When the (Cu(i)–N(O)) defect complex in α-aluminum(III) oxide in R-3c (charge +3, spin 3/2, about C1 symmetry, nucleus: O with 4 Al at 1.90 to 2.13 Å and 1 Cu at 1.92 Å, 2.74 Å from the atom with the most spin, mean of 2 alike) is calculated with DD-PBE0 on HSE06 geometries, the isotropic ¹⁷O HFCC is -14.0 MHz, the ¹⁷O dipolar hyperfine coupling T (A∥ = a_iso + 2T) is -8.96 MHz and the integrated spin magnetization in the atom's Voronoi volume is 0.139 electrons.